Calculated properties

formula; system; theory; remark; log10 of the Eyring rate per bond in s⁻¹ (80 °C, 1 mol/L of etchant)
the aqueous oxidation of the Si-C bond of SiF3-CH2SiH3 (a cluster model of SiC or SiCO) by H2O2; 3 further explicit waters, etchant at 1 mol/L, multistep oxidation; LC-ωPBE-D3(BJ)/SMD//B3LYP-D4; "this method missed its lab check; the change with temperature is unreliable"; -11.5